Simulation summary

compound	space group	case	theory	remark	result
ferroelectric lithium metaniobate	R3c, no. 161	Sn_Nb defect	hybrid DFT (HSE06)	-	distance from the Sn atom to its nearest neighbour, O (charge +3) 1.92 Å; displacement of the Sn atom from the lattice site (charge +3) 0.32 Å; distance from the Sn atom to its nearest neighbour, O (charge -1) 2.01 Å; displacement of the Sn atom from the lattice site (charge -1) 0.08 Å
ferroelectric orthorhombic hafnium(IV) oxide	-	Sn_Hf defect	DFT (r2SCAN)	this charge state isn't settled	distance from the Sn atom to its nearest neighbour, O (charge +2) 2.01 Å; displacement of the Sn atom from the lattice site (charge +2) 0.18 Å
tetragonal BaTiO3	P4mm	Sn on Ti's site	hybrid DFT (HSE06)	the perfect host is probably unstable at 0 K; this charge state isn't settled	distance from the Sn atom to its nearest neighbour, O (charge +1) 2.03 Å; displacement of the Sn atom from the lattice site (charge +1) 0.11 Å; distance from the Sn atom to its nearest neighbour, O (charge 0) 2.04 Å; displacement of the Sn atom from the lattice site (charge 0) 0.11 Å
ferroelectric lithium metatantalate	-	Sn_Li defect	DFT (r2SCAN)	-	distance from the Sn atom to its nearest neighbour, O (charge +3) 2.01 Å; displacement of the Sn atom from the lattice site (charge +3) 0.05 Å; distance from the Sn atom to its nearest neighbour, O (charge +1) 2.26 Å; displacement of the Sn atom from the lattice site (charge +1) 0.33 Å
WO₃ (tungstia)	P2₁/c, no. 14	Sn_W defect	DD-RSH-CAM	this charge state isn't settled	distance from the Sn atom to its nearest neighbour, O (charge +2) 1.90 Å; displacement of the Sn atom from the lattice site (charge +2) 0.66 Å; distance from the Sn atom to its nearest neighbour, O (charge -2) 1.96 Å; displacement of the Sn atom from the lattice site (charge -2) 0.10 Å; distance from the Sn atom to its nearest neighbour, O (charge -3) 1.95 Å; displacement of the Sn atom from the lattice site (charge -3) 0.12 Å
MgO (magnesium monoxide)	Fm3̄m, no. 225	Sn_Mg defect	hybrid DFT (HSE06)	-	distance from the Sn atom to its nearest neighbour, O (charge +2) 2.05 Å; displacement of the Sn atom from the lattice site (charge +2) 0.01 Å
Aurivillius-phase strontium bismuth tantalum oxide	Cmc2₁, no. 36	Sn_Bi defect	hybrid DFT (HSE06)	-	distance from the Sn atom to its nearest neighbour, O (charge +1) 1.98 Å; displacement of the Sn atom from the lattice site (charge +1) 0.45 Å; distance from the Sn atom to its nearest neighbour, O (charge -1) 2.18 Å; displacement of the Sn atom from the lattice site (charge -1) 0.08 Å
hexagonal lanthanum sesquioxide	-	Sn_La defect	DFT (r2SCAN)	-	distance from the Sn atom to its nearest neighbour, O (charge +1) 2.11 Å; displacement of the Sn atom from the lattice site (charge +1) 0.24 Å; distance from the Sn atom to its nearest neighbour, O (charge -1) 2.21 Å; displacement of the Sn atom from the lattice site (charge -1) 0.13 Å
alpha-aluminum(III) oxide	R3̄c, no. 167	Sn_Al defect	DD-RSH-CAM	-	distance from the Sn atom to its nearest neighbour, O (charge +1) 1.96 Å; displacement of the Sn atom from the lattice site (charge +1) 0.05 Å; distance from the Sn atom to its nearest neighbour, O (charge -1) 2.14 Å; displacement of the Sn atom from the lattice site (charge -1) 0.41 Å
Pb2ZrTiO6	R3m	Sn on Zr's site	DFT (r2SCAN)	this charge state isn't settled	distance from the Sn atom to its nearest neighbour, O (charge +1) 2.02 Å; displacement of the Sn atom from the lattice site (charge +1) 0.15 Å; distance from the Sn atom to its nearest neighbour, O (charge 0) 2.03 Å; displacement of the Sn atom from the lattice site (charge 0) 0.11 Å; distance from the Sn atom to its nearest neighbour, O (charge -2) 2.20 Å; displacement of the Sn atom from the lattice site (charge -2) 0.19 Å
rhombohedral perovskite lanthanum aluminium oxide	-	Sn_La defect	DD-RSH-CAM	-	distance from the Sn atom to its nearest neighbour, O (charge +1) 2.10 Å; displacement of the Sn atom from the lattice site (charge +1) 0.58 Å; distance from the Sn atom to its nearest neighbour, O (charge -1) 2.56 Å; displacement of the Sn atom from the lattice site (charge -1) 0.03 Å
zincite (zinc monoxide)	-	Sn_Zn defect	DFT (r2SCAN)	-	distance from the Sn atom to its nearest neighbour, O (charge +2) 1.96 Å; displacement of the Sn atom from the lattice site (charge +2) 0.02 Å